Computed values

Q: What does RPBE at r²SCAN's lattice give for Be on Al's site next to Mg on Al's site in wurtzite AlN (P63mc) (charge 0, C1 symmetry)?
A: The mean Be–N distance (defect Be to 3 N neighbours) is 1.705 Å.

Task: estimate the rev-vdW-DF2 result for the dissociation of adsorbed BHCl2 into adsorbed BCl2 and H on W(110) (remark: not checked against measurements).
Answer: reaction energy at infinite separation of the adsorbed species 0.09 eV

Q: What does DFT (r2SCAN) give for W on Hf's site in monoclinic HfO2 (P21/c) (net spin 1 μB at charge +1 and 2 μB at charge 0) (remark: the host also self-traps holes; such values missed their lab check)?
A: The PL band width W(0 K) for hole capture by the 0 state is 0.51 eV.

Q: What does transition-state theory on rev-vdW-DF2//r²SCAN+rVV10 give for the reaction O-[C5H13O2Si]* + Ru(EtCp)2 → O-Ru(EtCp)* + [C5H13O2Si]EtCp (Ru(EtCp)2 = bis(ethylcyclopentadienyl)ruthenium) at a full inhibitor layer of trimethoxy(propyl)silane (bound by Si(nPr)(OMe)3 + H* → SiC5H13O2* + CH4O; 1.6 per nm²) on a-Ta2O5 (4.7 OH/nm²) (1.27 nm² supercell, gas pressure 10 Pa) (remark: not checked against measurements; a higher saddle may lie on the way; from a constrained structure, not a true saddle; one patch of a glass that a learned potential made; the products lie above the transition state; the slab has a lower form; with estimated vibrations)?
A: The common logarithm of the net per-site reaction rate in s⁻¹ at 150 °C, competition from other reactions ignored is -43.8, the common logarithm of the net per-site reaction rate in s⁻¹ at 250 °C, competition from other reactions ignored is -35.6 and the common logarithm of the net per-site reaction rate in s⁻¹ at 350 °C, competition from other reactions ignored is -30.1.

Task: estimate the ωB97M-V//ωB97X-D3(BJ) result for MoCl4Br⁺ → MoCl4⁺ + Br (gas phase) (remark: not checked against measurements).
Answer: dissociation energy at 0 K 0.60 eV

Task: estimate the r²SCAN+rVV10 result for a gain peak (mostly the antisymmetric deformation of CH3 bonded to N) in the infrared difference spectrum (after less before, reacting groups only, field normal to the surface, 20 cm-1 line width) of the step O-H* + SiMe2(NMe2)2 → O-SiMe(NMe2)2* + CH4 on SiO2(101) (α-cristobalite, 4.9 single silanols/nm²) (1.6 nm² per periodic cell) (remark: such values missed their lab check in r2SCAN+rVV10; the product may have lower forms).
Answer: harmonic frequency 1493 cm^-1

Task: estimate the B3LYP-D4/C-PCM with no outer waters result for [VOCl(H2O)4]+ in water (distorted octahedral, S = 1/2).
Answer: O–H distance for the bond involving the most positive hydrogen atom 0.972 Å, zero-point vibrational energy (ZPVE) 273.1 kJ/mol and coordination number of the V center 6

Task: estimate the rev-vdW-DF2 result for solid Al(C3H9As)Br3 (C3H9As has SMILES C[As](C)C) (hypothetical P21/m molecular crystal with 2 formula units in the primitive cell, packing taken from the Ga analog) (remark: this method missed its lab check on differences between like compounds; this functional's sublimation energies depend on the pseudopotentials).
Answer: static-lattice sublimation energy 107.0 kJ/mol, heat of sublimation at 298 K 102.4 kJ/mol, energy cost of breaking up the lattice into free molecules without geometry relaxation 120.1 kJ/mol and ΔE_intra (crystal conformation → relaxed gas-phase conformation) -13.1 kJ/mol